First-principles data

When BSF in No. 11 is calculated with rVV10, the volume is 15 Å³/atom.
When Ga$_{2}$ZnMgSr in No. 119 (-0.75% biaxial strain in the (110) plane) is calculated with HISS, the volume is 22 Å³/atom.
When VCa$_{5}$O$_{6}$ in No. 12 is calculated with r2SCANh (remark: not the ground state), the volume is 13 Å³/atom.
We ran PBEsol on BiCa in No. 194 (-1.6% biaxial strain in the (0001) plane) and found that its volume is 33 Å³/atom.
We ran r²SCAN on Al$_{5}$P$_{2}$As$_{2}$Sb in No. 160 and found that its volume is 23 Å³/atom.
When Hf$_{2}$YN$_{3}$ in No. 164 is calculated with vdW-DF2, the volume is 13 Å³/atom.
We ran HSE03 on MgHfAg4 in Cmmm (at 1.5 GPa) and found that its volume is 18 Å³/atom.
When Ga$_{3}$PdSc$_{3}$Ge$_{2}$ in No. 189 is calculated with LDA, the volume is 17 Å³/atom.